orthorhombic MgBeTe2 (magnesium beryllium telluride) (Pna2_1, No. 33), Li-for-Be substitution (LiBe) by the study of a defect (r2SCAN+rVV10, against HSE06's band edges, with one trapped carrier's self-interaction removed) → mid-gap defect formation energy in the most favourable chemical-potential limit -0.23 eV
rhombohedral SiTe3Y (R-3, No. 148) by r2SCAN+rVV10 → bulk modulus B 23 GPa